Simulation summary

1. non-crystalline In–Ga–Zn oxide with [In]:[Ga]:[Zn] = 3:1:1, In atom (bonded to 6 O at 2.09 to 2.31 Å), quenched, defect-free, sample ID 3: LAK on r2SCAN geometries (remark: such values missed their lab check, which had only other elements; a learned potential made the glass) nuclear quadrupole interaction constant C_Q(¹¹⁵In) 82 MHz
2. a-InZnO (In:Zn = 1:5), In atom (bonded to 5 O at 2.13 to 2.30 Å), quenched, defect-free, sample ID 2: LAK on r2SCAN geometries (remark: such values missed their lab check, which had only other elements; a learned potential made the glass) nuclear quadrupole interaction constant C_Q(¹¹⁵In) 234 MHz
3. a-InGaZnO₄ cooled at a rate of 270 × 10¹² K/s, In atom (bonded to 5 O; to 6 O without the defect; 2.64 Å from the defect) at an O vacancy (charge +2; the missing O was bonded to 2 In and 1 Zn; nearest metals Zn at 2.0 Å, In at 2.0 Å, In at 2.6 Å, Ga at 3.1 Å and Ga at 3.2 Å): DFT-r2SCAN (remark: such values missed their lab check, which had only other elements; a learned potential made the glass) nuclear quadrupole interaction constant C_Q(¹¹⁵In) 175 MHz, η (EFG) 0.75
4. a-InZnO (In:Zn = 2:1), In atom (bonded to 5 O; to 6 O without the defect; 2.85 Å from the defect) at an O vacancy (charge +2; the missing O was bonded to 3 In and 1 Zn; nearest metals Zn at 1.9 Å, In at 2.1 Å, In at 2.4 Å, In at 2.9 Å and In at 3.3 Å): DFT-r2SCAN (remark: such values missed their lab check, which had only other elements; a learned potential made the glass; includes a lasting rearrangement of the glass) nuclear quadrupole interaction constant C_Q(¹¹⁵In) 188 MHz, η (EFG) 0.55
5. a-InGaO (In:Ga = 1:2), In atom (bonded to 6 O at 2.09 to 2.49 Å), quenched, defect-free, sample ID 1: LAK on r2SCAN geometries (remark: such values missed their lab check, which had only other elements; a learned potential made the glass) nuclear quadrupole interaction constant C_Q(¹¹⁵In) -282 MHz
6. amorphous In-Ga-Zn oxide (In:Ga:Zn = 2:1:1), In atom (bonded to 5 O; 3.30 Å from the defect) at an O vacancy holding two H (charge +2; as one H on metal and a hydroxyl; the missing O was bonded to 3 In and 1 Zn; nearest metals Zn at 1.8 Å, In at 2.1 Å, In at 2.4 Å, In at 2.4 Å and Ga at 3.8 Å): LAK on r2SCAN geometries (remark: such values missed their lab check, which had only other elements; a learned potential made the glass) nuclear quadrupole interaction constant C_Q(¹¹⁵In) 191 MHz
7. amorphous In-Ga-Zn oxide (In:Ga:Zn = 4:2:3), In atom (bonded to 5 O at 2.07 to 2.19 Å), defect-free, quenched sample 5: r2SCAN with semicore states (remark: such values missed their lab check, which had only other elements; a learned potential made the glass) nuclear quadrupole interaction constant C_Q(¹¹⁵In) 118 MHz
8. non-crystalline In–Ga–Zn oxide with [In]:[Ga]:[Zn] = 10:1:1, In atom (bonded to 4 O at 2.05 to 2.15 Å), quenched, defect-free, sample ID 3: LAK on r2SCAN geometries (remark: such values missed their lab check, which had only other elements; a learned potential made the glass) nuclear quadrupole interaction constant C_Q(¹¹⁵In) 188 MHz